Calculated properties

A substitutional C impurity at the O site in bixbyite In2O3 (charge state +4, off-site C (interstitial–vacancy-like), free-carrier scattering neglected, defect concentration 1×10²⁰ cm⁻³) was studied in PBEsol (partly with r2SCAN force constants) + T-matrix and Boltzmann transport (remark: the same calculation in r2SCAN missed its lab check on dopants that give free carriers; the change in the bonds probably reaches beyond the atoms calculated; rough, as an atom is too loosely held to be harmonic), where its mean inverse phonon lifetime at 0.5 THz from the defect mass difference alone equals 2e-05 ns⁻¹, its mean inverse phonon lifetime at 1 THz from the defect mass difference alone equals 0.00031 ns⁻¹, its mean inverse phonon lifetime at 1.5 THz from the defect mass difference alone equals 0.0015 ns⁻¹, its mean inverse phonon lifetime at 2 THz from the defect mass difference alone equals 0.0046 ns⁻¹, its mean inverse phonon lifetime at 3 THz from the defect mass difference alone equals 0.015 ns⁻¹ and its mean inverse phonon lifetime at 4 THz from the defect mass difference alone equals 0.018 ns⁻¹.
P on Al's site in alpha-Al2O3 [R-3c] (charge +2, no free-carrier scattering, 1e20 defects/cm³) was studied in r2SCAN + T-matrix and Boltzmann transport (remark: this method missed its lab check on dopants that give free carriers), where its mean inverse phonon lifetime at 2 THz from the defect mass difference alone equals 0.0016 ns⁻¹, its mean inverse phonon lifetime at 3 THz from the defect mass difference alone equals 0.0088 ns⁻¹, its mean inverse phonon lifetime at 4 THz from the defect mass difference alone equals 0.032 ns⁻¹, its mean inverse phonon lifetime at 6 THz from the defect mass difference alone equals 0.28 ns⁻¹, its mean inverse phonon lifetime at 8 THz from the defect mass difference alone equals 1.7 ns⁻¹ and its mean inverse phonon lifetime at 12 THz from the defect mass difference alone equals 2.3 ns⁻¹.
A substitutional Zr impurity at the Ga site in alpha-Ga2O3 [R-3c, #167] (1×10²⁰ cm⁻³ of defects in the +1 charge state, neglecting phonon-carrier scattering) was studied in PBEsol (partly with r2SCAN force constants) + T-matrix and Boltzmann transport (remark: the same calculation in r2SCAN missed its lab check on dopants that give free carriers), where its mean inverse phonon lifetime at 1.5 THz from the defect mass difference alone equals 0.030 ns⁻¹, its mean inverse phonon lifetime at 2 THz from the defect mass difference alone equals 0.11 ns⁻¹, its mean inverse phonon lifetime at 3 THz from the defect mass difference alone equals 1.2 ns⁻¹, its mean inverse phonon lifetime at 4 THz from the defect mass difference alone equals 7.6 ns⁻¹, its mean inverse phonon lifetime at 6 THz from the defect mass difference alone equals 7.1 ns⁻¹ and its mean inverse phonon lifetime at 8 THz from the defect mass difference alone equals 7.4 ns⁻¹.
Within r2SCAN + T-matrix and Boltzmann transport, V on Si's site in diamond cubic Si [Fd-3m] (charge -1, 2 unpaired electrons, no free-carrier scattering, 1e20 defects/cm³) (remark: this method missed its lab check on dopants that give free carriers; leaves out scattering by the defect's spin or reorientation) is found to have a mean inverse phonon lifetime at 1 THz from the defect mass difference alone of 0.018 ns⁻¹, a mean inverse phonon lifetime at 1.5 THz from the defect mass difference alone of 0.10 ns⁻¹, a mean inverse phonon lifetime at 2 THz from the defect mass difference alone of 0.40 ns⁻¹, a mean inverse phonon lifetime at 3 THz from the defect mass difference alone of 4.7 ns⁻¹, a mean inverse phonon lifetime at 4 THz from the defect mass difference alone of 29 ns⁻¹ and a mean inverse phonon lifetime at 6 THz from the defect mass difference alone of 19 ns⁻¹.
A substitutional Sc impurity at the Si site in 4H-SiC [P63mc, #186] (polytype 4H, cubic (k) Si site, charge state -1, N_def = 1E20 cm^-3, carrier scattering of phonons omitted) was studied in HSE06 (partly with r2SCAN force constants) + T-matrix and Boltzmann transport (remark: the same calculation in r2SCAN missed its lab check on dopants that give free carriers; from a small supercell, whose images affect the defect strongly), where its mean inverse phonon lifetime at 2 THz from the defect mass difference alone equals 0.027 ns⁻¹, its mean inverse phonon lifetime at 3 THz from the defect mass difference alone equals 0.15 ns⁻¹, its mean inverse phonon lifetime at 4 THz from the defect mass difference alone equals 0.56 ns⁻¹, its mean inverse phonon lifetime at 6 THz from the defect mass difference alone equals 4.9 ns⁻¹, its mean inverse phonon lifetime at 8 THz from the defect mass difference alone equals 40 ns⁻¹ and its mean inverse phonon lifetime at 12 THz from the defect mass difference alone equals 28 ns⁻¹.
A substitutional Cr impurity at the B site in cubic BN (charge state +1, 2 unpaired electrons, free-carrier scattering neglected, defect concentration 1 × 10²⁰ cm⁻³) was studied in PBEsol (partly with r2SCAN force constants) + T-matrix and Boltzmann transport (remark: the same calculation in r2SCAN missed its lab check on dopants that give free carriers; leaves out scattering by the defect's spin or reorientation; from a small supercell, whose images affect the defect strongly), where its mean inverse phonon lifetime at 3 THz from the defect mass difference alone equals 0.30 ns⁻¹, its mean inverse phonon lifetime at 4 THz from the defect mass difference alone equals 1.1 ns⁻¹, its mean inverse phonon lifetime at 6 THz from the defect mass difference alone equals 9.9 ns⁻¹, its mean inverse phonon lifetime at 8 THz from the defect mass difference alone equals 87 ns⁻¹, its mean inverse phonon lifetime at 12 THz from the defect mass difference alone equals 160 ns⁻¹ and its mean inverse phonon lifetime at 16 THz from the defect mass difference alone equals 72 ns⁻¹.
A substitutional Sn impurity at the Mg site in periclase (MgO) (1×10²⁰ cm⁻³ of defects in the +2 charge state, neglecting phonon-carrier scattering) was studied in PBEsol (partly with r2SCAN force constants) + T-matrix and Boltzmann transport (remark: the same calculation in r2SCAN missed its lab check on dopants that give free carriers), where its mean inverse phonon lifetime at 2 THz from the defect mass difference alone equals 2.5 ns⁻¹, its mean inverse phonon lifetime at 3 THz from the defect mass difference alone equals 34 ns⁻¹, its mean inverse phonon lifetime at 4 THz from the defect mass difference alone equals 380 ns⁻¹, its mean inverse phonon lifetime at 6 THz from the defect mass difference alone equals 64 ns⁻¹, its mean inverse phonon lifetime at 8 THz from the defect mass difference alone equals 26 ns⁻¹ and its mean inverse phonon lifetime at 12 THz from the defect mass difference alone equals 20 ns⁻¹.
Within r2SCAN + T-matrix and Boltzmann transport, a substitutional Be impurity at the Ga site in ZnInGaO4 [R3m, #160] (ordered structure, -1 charge state, defect concentration 1×10²⁰ cm⁻³, electron-phonon scattering neglected) (remark: this method missed its lab check on dopants that give free carriers; the real, disordered material conducts heat much less well) is found to have a mean inverse phonon lifetime at 0.5 THz from the defect mass difference alone of 0.0042 ns⁻¹, a mean inverse phonon lifetime at 1 THz from the defect mass difference alone of 0.063 ns⁻¹, a mean inverse phonon lifetime at 1.5 THz from the defect mass difference alone of 0.31 ns⁻¹, a mean inverse phonon lifetime at 2 THz from the defect mass difference alone of 0.85 ns⁻¹, a mean inverse phonon lifetime at 3 THz from the defect mass difference alone of 1.5 ns⁻¹ and a mean inverse phonon lifetime at 4 THz from the defect mass difference alone of 4.1 ns⁻¹.
Within HSE06 (partly with r2SCAN force constants) + T-matrix and Boltzmann transport, a substitutional Ce impurity at the Al site in wurtzite AlN (1×10²⁰ cm⁻³ of defects in the +1 charge state, neglecting phonon-carrier scattering) (remark: the same calculation in r2SCAN missed its lab check on dopants that give free carriers) is found to have a mean inverse phonon lifetime at 2 THz from the defect mass difference alone of 3.2 ns⁻¹, a mean inverse phonon lifetime at 3 THz from the defect mass difference alone of 35 ns⁻¹, a mean inverse phonon lifetime at 4 THz from the defect mass difference alone of 350 ns⁻¹, a mean inverse phonon lifetime at 6 THz from the defect mass difference alone of 110 ns⁻¹, a mean inverse phonon lifetime at 8 THz from the defect mass difference alone of 59 ns⁻¹ and a mean inverse phonon lifetime at 12 THz from the defect mass difference alone of 72 ns⁻¹.
Mo at a substitutional site in C [Fd-3m, #227] (charge state +1, 1 unpaired electron, free-carrier scattering neglected, defect concentration 1 × 10²⁰ cm⁻³) was studied in PBEsol (partly with r2SCAN force constants) + T-matrix and Boltzmann transport (remark: the same calculation in r2SCAN missed its lab check on dopants that give free carriers; leaves out scattering by the defect's spin or reorientation; rough, as its electronic state depends on the k-points; sensitive to a small gap between the defect's levels), where its mean inverse phonon lifetime at 4 THz from the defect mass difference alone equals 3.6 ns⁻¹, its mean inverse phonon lifetime at 6 THz from the defect mass difference alone equals 45 ns⁻¹, its mean inverse phonon lifetime at 8 THz from the defect mass difference alone equals 660 ns⁻¹, its mean inverse phonon lifetime at 12 THz from the defect mass difference alone equals 130 ns⁻¹, its mean inverse phonon lifetime at 16 THz from the defect mass difference alone equals 63 ns⁻¹ and its mean inverse phonon lifetime at 24 THz from the defect mass difference alone equals 79 ns⁻¹.
A substitutional Sb impurity at the B site in cubic BAs (neutral defects at 1e20 cm⁻³) was studied in r2SCAN + T-matrix and Boltzmann transport (remark: this method missed its lab check; rough, as its electronic state depends on the k-points; rough, as an atom is too loosely held to be harmonic), where its mean inverse phonon lifetime at 1.5 THz from the defect mass difference alone equals 0.64 ns⁻¹, its mean inverse phonon lifetime at 2 THz from the defect mass difference alone equals 2.7 ns⁻¹, its mean inverse phonon lifetime at 3 THz from the defect mass difference alone equals 39 ns⁻¹, its mean inverse phonon lifetime at 4 THz from the defect mass difference alone equals 130 ns⁻¹, its mean inverse phonon lifetime at 6 THz from the defect mass difference alone equals 36 ns⁻¹ and its mean inverse phonon lifetime at 8 THz from the defect mass difference alone equals 52 ns⁻¹.
Within r2SCAN + T-matrix and Boltzmann transport, a substitutional Zr impurity at the Si site in β-Si3N4 (neutral defects at 1e20 cm⁻³) (remark: this method missed its lab check; this method makes the pure crystal's conductivity far too high) is found to have a mean inverse phonon lifetime at 2 THz from the defect mass difference alone of 0.79 ns⁻¹, a mean inverse phonon lifetime at 3 THz from the defect mass difference alone of 6.8 ns⁻¹, a mean inverse phonon lifetime at 4 THz from the defect mass difference alone of 23 ns⁻¹, a mean inverse phonon lifetime at 6 THz from the defect mass difference alone of 150 ns⁻¹, a mean inverse phonon lifetime at 8 THz from the defect mass difference alone of 89 ns⁻¹ and a mean inverse phonon lifetime at 12 THz from the defect mass difference alone of 59 ns⁻¹.
Mo on Ga's site in zinc-blende GaP [F-43m] (charge +1, 2 unpaired electrons, no free-carrier scattering, 1e20 defects/cm³) was studied in HSE06 (partly with r2SCAN force constants) + T-matrix and Boltzmann transport (remark: the same calculation in r2SCAN missed its lab check on dopants that give free carriers; leaves out scattering by the defect's spin or reorientation; from a small supercell, whose images affect the defect strongly), where its mean inverse phonon lifetime at 0.5 THz from the defect mass difference alone equals 0.0013 ns⁻¹, its mean inverse phonon lifetime at 1 THz from the defect mass difference alone equals 0.024 ns⁻¹, its mean inverse phonon lifetime at 1.5 THz from the defect mass difference alone equals 0.17 ns⁻¹, its mean inverse phonon lifetime at 2 THz from the defect mass difference alone equals 0.98 ns⁻¹ and its mean inverse phonon lifetime at 3 THz from the defect mass difference alone equals 14 ns⁻¹.
A substitutional Er impurity at the Zn site in wurtzite ZnO (1×10²⁰ cm⁻³ of defects in the +1 charge state, neglecting phonon-carrier scattering) was studied in r2SCAN + T-matrix and Boltzmann transport (remark: this method missed its lab check on dopants that give free carriers; the longest shear waves are probably too slow), where its mean inverse phonon lifetime at 0.5 THz from the defect mass difference alone equals 0.032 ns⁻¹ and its mean inverse phonon lifetime at 1 THz from the defect mass difference alone equals 0.60 ns⁻¹.
A substitutional O impurity at the P site in zinc-blende BP (charge state -1, off-center O, free-carrier scattering neglected, defect concentration 1×10²⁰ cm⁻³) was studied in HSE06 (partly with r2SCAN force constants) + T-matrix and Boltzmann transport (remark: the same calculation in r2SCAN missed its lab check on dopants that give free carriers; from a small supercell, whose images affect the defect strongly), where its mean inverse phonon lifetime at 1.5 THz from the defect mass difference alone equals 0.0077 ns⁻¹, its mean inverse phonon lifetime at 2 THz from the defect mass difference alone equals 0.024 ns⁻¹, its mean inverse phonon lifetime at 3 THz from the defect mass difference alone equals 0.13 ns⁻¹, its mean inverse phonon lifetime at 4 THz from the defect mass difference alone equals 0.41 ns⁻¹, its mean inverse phonon lifetime at 6 THz from the defect mass difference alone equals 2.5 ns⁻¹ and its mean inverse phonon lifetime at 8 THz from the defect mass difference alone equals 12 ns⁻¹.
Within PBEsol (partly with r2SCAN force constants) + T-matrix and Boltzmann transport, La on Al's site in zinc-blende AlAs [F-43m] (neutral, 1e20 defects/cm³) (remark: the same calculation in r2SCAN missed its lab check; from a small supercell, whose images affect the defect strongly) is found to have a mean inverse phonon lifetime at 0.5 THz from the defect mass difference alone of 0.048 ns⁻¹, a mean inverse phonon lifetime at 1 THz from the defect mass difference alone of 1.2 ns⁻¹, a mean inverse phonon lifetime at 1.5 THz from the defect mass difference alone of 18 ns⁻¹, a mean inverse phonon lifetime at 2 THz from the defect mass difference alone of 110 ns⁻¹, a mean inverse phonon lifetime at 3 THz from the defect mass difference alone of 30 ns⁻¹ and a mean inverse phonon lifetime at 4 THz from the defect mass difference alone of 27 ns⁻¹.
Within HSE06 (partly with r2SCAN force constants) + T-matrix and Boltzmann transport, a substitutional La impurity at the In site in zinc-blende InP [F-43m, #216] (neutral defects at 1e20 cm⁻³) (remark: the same calculation in r2SCAN missed its lab check; from a small supercell, whose images affect the defect strongly) is found to have a mean inverse phonon lifetime at 0.5 THz from the defect mass difference alone of 0.0021 ns⁻¹, a mean inverse phonon lifetime at 1 THz from the defect mass difference alone of 0.051 ns⁻¹, a mean inverse phonon lifetime at 1.5 THz from the defect mass difference alone of 0.66 ns⁻¹, a mean inverse phonon lifetime at 2 THz from the defect mass difference alone of 4.8 ns⁻¹ and a mean inverse phonon lifetime at 3 THz from the defect mass difference alone of 3.4 ns⁻¹.
Within PBEsol (partly with r2SCAN force constants) + T-matrix and Boltzmann transport, N on O's site in rutile SnO2 [P42/mnm] (neutral, 1 unpaired electron, 1e20 defects/cm³) (remark: the same calculation in r2SCAN missed its lab check; leaves out scattering by the defect's spin or reorientation) is found to have a mean inverse phonon lifetime at 1.5 THz from the defect mass difference alone of 0.00023 ns⁻¹, a mean inverse phonon lifetime at 2 THz from the defect mass difference alone of 0.00069 ns⁻¹, a mean inverse phonon lifetime at 3 THz from the defect mass difference alone of 0.0049 ns⁻¹, a mean inverse phonon lifetime at 4 THz from the defect mass difference alone of 0.028 ns⁻¹, a mean inverse phonon lifetime at 6 THz from the defect mass difference alone of 0.68 ns⁻¹ and a mean inverse phonon lifetime at 8 THz from the defect mass difference alone of 2.3 ns⁻¹.
Within HSE06 (partly with r2SCAN force constants) + T-matrix and Boltzmann transport, Bi on Ge's site in diamond-cubic Ge [Fd-3m] (charge +1, no free-carrier scattering, 1e20 defects/cm³) (remark: the same calculation in r2SCAN missed its lab check on dopants that give free carriers) is found to have a mean inverse phonon lifetime at 0.5 THz from the defect mass difference alone of 0.040 ns⁻¹, a mean inverse phonon lifetime at 1 THz from the defect mass difference alone of 0.95 ns⁻¹, a mean inverse phonon lifetime at 1.5 THz from the defect mass difference alone of 14 ns⁻¹, a mean inverse phonon lifetime at 2 THz from the defect mass difference alone of 75 ns⁻¹, a mean inverse phonon lifetime at 3 THz from the defect mass difference alone of 25 ns⁻¹ and a mean inverse phonon lifetime at 4 THz from the defect mass difference alone of 11 ns⁻¹.
Within HSE06 (partly with r2SCAN force constants) + T-matrix and Boltzmann transport, Be on Zn's site in zinc-blende ZnSe [F-43m] (neutral, 1e20 defects/cm³) (remark: the same calculation in r2SCAN missed its lab check; a lower structure may have been missed; this charge state may not be the stable one) is found to have a mean inverse phonon lifetime at 0.5 THz from the defect mass difference alone of 0.013 ns⁻¹, a mean inverse phonon lifetime at 1 THz from the defect mass difference alone of 0.25 ns⁻¹, a mean inverse phonon lifetime at 1.5 THz from the defect mass difference alone of 1.7 ns⁻¹, a mean inverse phonon lifetime at 2 THz from the defect mass difference alone of 9.2 ns⁻¹ and a mean inverse phonon lifetime at 3 THz from the defect mass difference alone of 51 ns⁻¹.
A substitutional Si impurity at the Ga site in zinc-blende GaAs (1×10²⁰ cm⁻³ of defects in the +1 charge state, neglecting phonon-carrier scattering) was studied in PBEsol (partly with r2SCAN force constants) + T-matrix and Boltzmann transport (remark: the same calculation in r2SCAN missed its lab check on dopants that give free carriers), where its mean inverse phonon lifetime at 0.5 THz from the defect mass difference alone equals 0.0048 ns⁻¹, its mean inverse phonon lifetime at 1 THz from the defect mass difference alone equals 0.090 ns⁻¹, its mean inverse phonon lifetime at 1.5 THz from the defect mass difference alone equals 0.69 ns⁻¹, its mean inverse phonon lifetime at 2 THz from the defect mass difference alone equals 4.3 ns⁻¹, its mean inverse phonon lifetime at 3 THz from the defect mass difference alone equals 24 ns⁻¹ and its mean inverse phonon lifetime at 4 THz from the defect mass difference alone equals 3.8 ns⁻¹.
A substitutional As impurity at the Zr site in monoclinic ZrO2 (1×10²⁰ cm⁻³ of defects in the -1 charge state, neglecting phonon-carrier scattering) was studied in PBEsol (partly with r2SCAN force constants) + T-matrix and Boltzmann transport (remark: the same calculation in r2SCAN missed its lab check on dopants that give free carriers; the host's anharmonic force constants fit less well than usual), where its mean inverse phonon lifetime at 1.5 THz from the defect mass difference alone equals 0.017 ns⁻¹, its mean inverse phonon lifetime at 2 THz from the defect mass difference alone equals 0.056 ns⁻¹, its mean inverse phonon lifetime at 3 THz from the defect mass difference alone equals 0.41 ns⁻¹, its mean inverse phonon lifetime at 4 THz from the defect mass difference alone equals 1.4 ns⁻¹, its mean inverse phonon lifetime at 6 THz from the defect mass difference alone equals 4.1 ns⁻¹ and its mean inverse phonon lifetime at 8 THz from the defect mass difference alone equals 4.7 ns⁻¹.
Within r2SCAN + T-matrix and Boltzmann transport, a substitutional Li impurity at the Ga site in hexagonal GaN (1×10²⁰ cm⁻³ of defects in the -2 charge state, neglecting phonon-carrier scattering) (remark: this method missed its lab check on dopants that give free carriers) is found to have a mean inverse phonon lifetime at 1 THz from the defect mass difference alone of 0.035 ns⁻¹, a mean inverse phonon lifetime at 1.5 THz from the defect mass difference alone of 0.17 ns⁻¹, a mean inverse phonon lifetime at 2 THz from the defect mass difference alone of 0.51 ns⁻¹, a mean inverse phonon lifetime at 3 THz from the defect mass difference alone of 2.3 ns⁻¹, a mean inverse phonon lifetime at 4 THz from the defect mass difference alone of 7.1 ns⁻¹ and a mean inverse phonon lifetime at 6 THz from the defect mass difference alone of 45 ns⁻¹.